Simulation summary

We ran LAK on r2SCAN geometries on an O atom (bonded to 2 Ga and 1 Zn at 1.77 to 2.14 Å) in a-GaZnO (Ga:Zn = 1:1) (defect-free, melt-quenched sample 4) (remark: such values missed their lab check; a learned potential made the glass) and found that its ¹⁷O C_Q is -4.69 MHz.
We ran r2SCAN molecular dynamics on one impact of a neutral 5 eV H atom on Si(100)-2×1 fully covered by H-Si-Si-H dimers (normal incidence, aim point 0.1 Å from the highest-lying Si, line–atom distances 0.58 Å (H, 1.4 Å above top) and 0.10 Å (Si, at top), 0 K slab) (remark: not checked against measurements; a longer run might end differently; one trajectory, not a mean) and found that its number of broken bonds remaining in the slab is 0.00.